First-principles data

aluminium nitride in Fm$\bar{3}$m, Cl substituting for N (Cl$_{N}$), 12.5% Cl
functional: MVS
remark: doubtful
net spin magnetisation per cell: 0.443 Bohr magnetons
largest local magnetic moment (spin contribution): 0.026 Bohr magnetons

RhBaTeO$_{6}$(11$\bar{2}$0) surface in P312, 5.2 Å film
functional: PBEsol+DMFT
calculated electronic band gap: 0.00 eV

Zn$_{2}$AgAu$_{2}$Sr in P$\bar{3}$m1
functional: r²SCAN+SOC
remark: doubtful: it includes the strain energy of another functional's geometry
formation energy from the elements: -0.46 eV atom⁻¹

Ga6AsSb5 in C2, neutral F interstitial, 36-atom cell
functional: r2SCAN
maximum change in position of a host atom: 0.331 Å

Ga$_{2}$Co$_{2}$Y(100) surface in P4/nmm, 8.1 Å film
functional: TM
remark: doubtful
WF: 4.05 eV

GaAlMo$_{4}$W$_{2}$ in Pmmm
functional: r2SCAN
mean Ga–neighbor distance (12 nearest neighbors): 2.768 Å

TiMnIrZn in F-43m, (110) surface, 8.5 Å film
functional: r²SCAN+rVV10
remark: doubtful
net spin moment: 0.75 μB/atom

ZnRuBa$_{2}$N in P4/mmm
functional: PBEsol+DMFT
maximum PM-phase persistent d-shell moment: 0.078 Bohr magnetons
largest instantaneous d-shell magnetic moment: 1.468 Bohr magnetons

Ga$_{3}$Ta$_{5}$(100) surface in I4/mcm, 10.2 Å film
functional: r2SCAN
density of states within about 0.2 eV of the Fermi energy: 0.748 states/eV per atom

CoFe$_{2}$Mn(110) surface in Pmm2, 5.7 Å film
functional: PBEsol
net spin moment: 2.22 μB/atom

Ga8TeSe5S2 in P1, Cd substituting for Ga (site 6 of 8), 1 in 16
functional: HSE06+D3(BJ)
calculated largest gap near E$_{F}$: 0.806 eV
calculated HOMO-LUMO energy gap ΔE$_{HL}$: 0.000 eV

HgMnRb$_{2}$Cl$_{6}$ in Fm$\bar{3}$m
functional: HSE06
remark: not the ground state
V/N: 28.0 Å³/atom

Mo$_{14}$WTa in P4/mmm, neutral Ta antisite on the Mo site (Ta$_{Mo}$) (site 2 of 5), 32-atom cell, from the pure elements
functional: PET-MAD-S 1.6 (machine-learned potential)
E$_{f}$: -0.52 eV

SnPb$_{2}$Mg$_{2}$S$_{5}$ in C2/m, Al substituting for Mg (Al$_{Mg}$), 1 in 6
functional: HSE06
calculated HOMO-LUMO energy gap ΔE$_{HL}$: 0.000 eV

YLiB$_{4}$H$_{16}$ in P$\bar{4}$2m, neutral H monovacancy (V$_{H}$) (site 1 of 3), 44-atom cell
functional: r²SCAN+D3(BJ)
mean outward displacement of first-shell atoms from the defect site: 0.014 Å
maximum change in position of a host atom: 1.572 Å

Ta$_{4}$CN$_{3}$(11$\bar{2}$0) surface in P$\bar{6}$m2, 4.4 Å film
functional: vdW-DF2
density of states within about 0.2 eV of the Fermi energy: 1.023 states/eV per atom